DFT results

1. gaseous GaCpMe2, name: (cyclopentadienyl)dimethylgallium: ωB97M-V//ωB97X-D3(BJ) Ga 4p share of the extra electron's orbital in the relaxed anion 48 %, Ga 4s share of the extra electron's orbital in the relaxed anion 18 %, C 2p share of the extra electron's orbital in the relaxed anion 17 %, H 1s share of the extra electron's orbital in the relaxed anion 6 %, share of the extra electron's orbital in the relaxed anion that lies outside the free atoms' occupied shells 8 %, root-mean-square radius of the extra electron's orbital in the relaxed anion 2.4 Å